Computed values

When the (010) surface of orthorhombic PdNiGe<sub>2</sub> (Pmc2<sub>1</sub>) (18.0 Å slab) is calculated with BLYP (remark: doubtful: it includes the strain energy of another functional's geometry), the surface energy is 0.82 J/m².

We ran DFT (PBE) on the (010) surface of orthorhombic iron tetraboride (7.9 Å slab) (remark: doubtful) and found that its surface energy is 3.53 J/m².